DFT results

At the MS0 level, Ge2 Sn2 Sr1 (10-11) (space group P-3m1, No. 164) (slab thickness = 10.6 Å) (remark: doubtful: it includes the strain energy of another functional's geometry) shows an E_surf of 0.48 J/m2.

At the PBEsol level, the (110) surface of Ti3NbFe2 (space group P4/mmm) (8.3 Å film) shows an E_surf of 2.42 J/m2.